DFT results

oxygen vacancy with incorporated hydrogen near the interface between amorphous La2O3 and the amorphous SiO2 beneath it, at a depth of 0.5 Å in amorphous La2O3 from interface 1 by r2SCAN (remark: one site in one model; a metastable level in HSE06; the glass itself may hold the carrier; the passivant doesn't stay bonded at the defect; a nearby site is lower; a lower state of another sort isn't counted; includes a wider rearrangement of the stack; an unsure charge correction; the same calculation in HSE06 missed its lab check) → trap energy E_T − E_V for the +3/+2 transition, with respect to the a-La2O3 valence band 0.92 eV
perovskite polymorph of KTaO3, film, (111) orientation, +2% biaxial strain, space group No. 8 (Cm), pseudocubic axes a ≤ b ≤ c by LDA (remark: not checked against measurements; functionals disagree on how polar it is; the cell is polar, so this may be a frozen ferroelectric's response; the soft mode is very sensitive to the pseudopotentials) → ionic polarisation using formal charges 2.0 μC/cm2